Computed values

| Crystal | Space group | Theory | Result |
|---|---|---|---|
| tetragonal RbMnCrS₂ | No. 131 | DFT-r2SCAN | volume 22.2 Å³ per atom |
| trigonal ZrSeS | No. 164 | r²SCAN+rVV10 | formation energy -1.68 eV per atom |
| cubic XeKr | No. 225 | DFT-PBE | formation energy -0.02 eV per atom |
| orthorhombic AgCrTiS₄ | No. 74 | DFT-r2SCAN | largest atomic moment 2.77 μB; magnetisation 0.00 T; lead of parallel spins over the best other order -7 meV per magnetic atom |